Simulation summary

compound, system, functional, remark, activation barrier from the adsorbed reactant [eV], energy of the transition state relative to the gas-phase reactant [eV]
the reaction Ir(hfac)(CO)2* → Ir(CO)2* + hfac* on Ir(111) precovered with 5.0 O per nm², "1.61 nm² cell, hfac: hexafluoroacetylacetonate", r2SCAN+rVV10//rev-vdW-DF2, "the same calculation in rev-vdW-DF2 missed its lab check on clean surfaces' barriers; the barrier may be far too high, as the path may not begin at the reactant's lowest pose; DFT didn't follow the whole path", 1.19, -1.88